{"compound": "Sr2NiCu3Si2", "space_group": "P3m1", "system": "(11-20) surface, 6.1 Å film", "method": "DFT (r2SCAN)", "work function Φ [eV]": 3.42}
{"compound": "Sr3Pd2Sn3", "space_group": "C2/m", "system": "(010)-oriented surface, 4.7 Å slab", "method": "HSE12s", "work function Φ [eV]": 3.05}
{"compound": "CaIrIn4", "space_group": "Pmma", "system": "(001)-oriented surface, 22.3 Å slab", "method": "DFT (LDA)", "work function Φ [eV]": 3.21}
{"compound": "nickel selenide (NiSe)", "space_group": "R-3m", "system": "isolated sheet, 3-layer", "method": "r2SCAN+D3(BJ)", "work function Φ [eV]": 4.85}
{"compound": "Hf6In5Sb", "space_group": "Cmmm", "system": "(010)-oriented surface, 19.8 Å slab", "method": "hybrid DFT (HSE06)", "work function Φ [eV]": 3.84}
{"compound": "Hf5CN4", "space_group": "C2/m", "system": "(110) surface, 9.1 Å film", "method": "hybrid DFT (HSE06)", "work function Φ [eV]": 3.42}
{"compound": "WIrO4", "space_group": "Cmmm", "system": "(010) surface, 13.4 Å film", "method": "rev-vdW-DF2", "work function Φ [eV]": 5.05}
{"compound": "BaPt2InSn", "space_group": "P21/m", "system": "(010)-oriented surface, 4.7 Å slab", "method": "hybrid DFT (HSE06)", "work function Φ [eV]": 2.92}
{"compound": "Y5Ir4Ni", "space_group": "P4/mmm", "system": "(101)-oriented surface, 9.8 Å slab", "method": "DFT (r2SCAN)", "work function Φ [eV]": 3.60}
{"compound": "Ti3Pt2NiSi3", "space_group": "P3m1", "system": "(11-20)-oriented surface, 6.1 Å slab", "method": "DFT (PBEsol)", "work function Φ [eV]": 4.25}
{"compound": "SrMg2Rh2", "space_group": "P4/mbm", "system": "(100)-oriented surface, 3.9 Å slab", "method": "rMGGAC", "remark": "doubtful", "work function Φ [eV]": 3.11}
{"compound": "Nb2RhS6", "system": "neutral sulfur vacancy (site 1 of 3) in a sheet, 45-atom simulation cell", "method": "DFT (LDA)", "work function Φ [eV]": 5.97}
{"compound": "MgTi2C", "space_group": "P63/mmc", "system": "(11-20)-oriented surface, 7.7 Å slab", "method": "AM05", "work function Φ [eV]": 2.77}
{"compound": "MgYTl", "space_group": "P-62m", "system": "(10-10)-oriented surface, 6.5 Å slab", "method": "vdW-DF-C09", "work function Φ [eV]": 2.71}
{"compound": "Y5RuCu4", "system": "film, in (110) orientation,, ~7 Å thick, outermost Cu replaced by Au", "method": "HSEsol", "work function Φ [eV]": 3.57}
{"compound": "YSc2Pd3", "space_group": "P4/mmm", "system": "(110)-oriented surface, 4.7 Å slab", "method": "DFT (r2SCAN)", "work function Φ [eV]": 3.20}